Calculated properties

crystal	symmetry	functional	CBM effective mass [m₀]
Sc2GaAlO6	P-6m2	GGA-PBEsol	0.54